Simulation summary

With B2GP-PLYP-D3(BJ)//ωB97X-D3(BJ), we obtain for the electron-impact fragmentation of ReO3 gas into the cation ReO2⁺ and the atomic anion O⁻ (remark: not checked against measurements; a ground state's spin is unsure) an Eth (thermochemical, 0 K) of 14.32 eV. Calculations on the gas-phase dissociative electron attachment e⁻ + CrO2H(OiPr) → CrO2(OiPr) + H⁻ with r²SCAN-D4//ωB97X-D3(BJ) (remark: not checked against measurements; the double hybrid and the other functionals disagree) yield an Eth (thermochemical, 0 K) of 1.78 eV. Calculations on the gas-phase dissociative ionization e⁻ + Ni(C2Me2)(CO)2 → Ni(C2Me2)(CO) + CO⁺ + 2 e⁻ (C2Me2: 2-butyne) with PBE0-D3(BJ)//ωB97X-D3(BJ) (remark: not checked against measurements) yield an Eth (thermochemical, 0 K) of 15.69 eV. With r²SCAN-D4//ωB97X-D3(BJ), we obtain for the gas-phase dissociative ionization e⁻ + BMe2(O2CH) → BMe(O2CH) + CH3⁺ + 2 e⁻ (remark: not checked against measurements) an Eth (thermochemical, 0 K) of 13.32 eV. With B2GP-PLYP-D3(BJ)//ωB97X-D3(BJ), we obtain for the gas-phase dissociative ionization e⁻ + YH(OEt)2 → YH(OEt) + OEt⁺ (rearranged) + 2 e⁻ (remark: not checked against measurements) an Eth (thermochemical, 0 K) of 11.22 eV. Calculations on the AgCl⁺ + NH3 + 2e⁻ channel in electron ionization of gas-phase AgCl(NH3) with r²SCAN-D4//ωB97X-D3(BJ) (remark: not checked against measurements) yield an Eth (thermochemical, 0 K) of 11.32 eV. With CCSD(T)//ωB97X-D3(BJ), we obtain for the gas-phase ion-pair formation e⁻ + Mn(allyl) → Mn⁺ + allyl⁻ + e⁻ (remark: not checked against measurements) an Eth (thermochemical, 0 K) of 8.03 eV. Calculations on the gas-phase dissociative electron attachment e⁻ + Ta(SiMe3)F4 → Ta(SiMe3)F3 + F⁻ with ωB97M-V//ωB97X-D3(BJ) (remark: not checked against measurements) yield an Eth (thermochemical, 0 K) of 2.75 eV. Calculations on the gas-phase ion-pair formation e⁻ + BH(OMe) → B(OMe)⁺ + H⁻ + e⁻ with PBE0-D3(BJ)//ωB97X-D3(BJ) (remark: not checked against measurements) yield an Eth (thermochemical, 0 K) of 10.74 eV. With ωB97M-V//ωB97X-D3(BJ), we obtain for the gas-phase dissociative ionization e⁻ + SH(NEtMe) → S(NEtMe)⁺ + H + 2 e⁻ (remark: not checked against measurements) an Eth (thermochemical, 0 K) of 10.47 eV. Calculations on the gas-phase ion-pair formation e⁻ + CHF2I → CHF2⁺ + I⁻ + e⁻ with PBE0-D3(BJ)//ωB97X-D3(BJ) (remark: not checked against measurements) yield an Eth (thermochemical, 0 K) of 8.01 eV. With B2GP-PLYP-D3(BJ)//ωB97X-D3(BJ), we obtain for the gas-phase dissociative electron attachment e⁻ + GaH(OMe) → GaH + OCH3⁻ (remark: not checked against measurements) an Eth (thermochemical, 0 K) of 0.92 eV. Calculations on the gas-phase ion-pair formation e⁻ + SbFBr2 → SbFBr⁺ + Br⁻ + e⁻ with ωB97M-V//ωB97X-D3(BJ) (remark: not checked against measurements) yield an Eth (thermochemical, 0 K) of 7.90 eV. Calculations on the gas-phase dissociative ionization e⁻ + AuMe(CO) → Au(CO) + CH3⁺ + 2 e⁻ with r²SCAN-D4//ωB97X-D3(BJ) (remark: not checked against measurements) yield an Eth (thermochemical, 0 K) of 13.46 eV. With r²SCAN-D4//ωB97X-D3(BJ), we obtain for the gas-phase dissociative electron attachment e⁻ + Rh(CO)(NH3) → Rh(NH3)⁻ + CO (remark: not checked against measurements) an Eth (thermochemical, 0 K) of 2.64 eV. Calculations on the EI fragmentation VF + e⁻ → F⁺ + V + 2e⁻ in the gas phase with ωB97M-V//ωB97X-D3(BJ) (remark: not checked against measurements; a ground state's spin is unsure) yield an Eth (thermochemical, 0 K) of 22.98 eV. Calculations on the I⁻ + RhI3⁺ (rearranged) ion-pair channel of gas-phase RhI4 under electron impact with CCSD(T)//ωB97X-D3(BJ) (remark: not checked against measurements; a ground state's spin is unsure) yield an Eth (thermochemical, 0 K) of 7.19 eV. Calculations on the reaction ZrOF(g) + e⁻ → ZrO⁺(g) + F(g) + 2e⁻ with PBE0-D3(BJ)//ωB97X-D3(BJ) (remark: not checked against measurements) yield an Eth (thermochemical, 0 K) of 12.98 eV. With CCSD(T)//ωB97X-D3(BJ), we obtain for dissociative ionization of gaseous SiClBr3 into SiBr3 + Cl⁺ + 2 e⁻ by electron impact (remark: not checked against measurements) an Eth (thermochemical, 0 K) of 17.40 eV. With B2GP-PLYP-D3(BJ)//ωB97X-D3(BJ), we obtain for the gas-phase dissociative ionization e⁻ + BCl3(SMe2) → BCl3⁺ + Me2S + 2 e⁻ (remark: not checked against measurements) an Eth (thermochemical, 0 K) of 12.08 eV. With B2GP-PLYP-D3(BJ)//ωB97X-D3(BJ), we obtain for the gas-phase dissociative electron attachment e⁻ + IrO2Br2 → IrOBr2⁻ + O (remark: not checked against measurements; spin-contaminated) an Eth (thermochemical, 0 K) of 0.46 eV. With B2GP-PLYP-D3(BJ)//ωB97X-D3(BJ), we obtain for the gas-phase dissociative ionization e⁻ + ZrF3(OH) → ZrF2(OH) + F⁺ + 2 e⁻ (remark: not checked against measurements) an Eth (thermochemical, 0 K) of 24.07 eV. Calculations on the gas-phase dissociative electron attachment e⁻ + SiH(NEt2) → Si(NEt2) + H⁻ with CCSD(T)//ωB97X-D3(BJ) (remark: not checked against measurements) yield an Eth (thermochemical, 0 K) of 2.51 eV. Calculations on dissociative ionization of gaseous CFCl2 into CCl2 + F⁺ + 2 e⁻ by electron impact with CCSD(T)//ωB97X-D3(BJ) (remark: not checked against measurements) yield an Eth (thermochemical, 0 K) of 21.40 eV.